First-principles data

Crystal & Symmetry & Theory & n-type dopability limit below the conduction-band minimum (CBM) [eV] & Fermi-level limit for hole doping, measured upward from the top of the valence band [eV] & Higher of the two doping limits, each measured into the gap from its band edge [eV] \\
\hline
Tl$_{2}$Sn$_{2}$S$_{5}$ (thallium tin sulfide) & C2/c & the study of doping limits (r2SCAN+rVV10, against HSE06's band edges) & 0.20 & 0.31 & 0.31 \\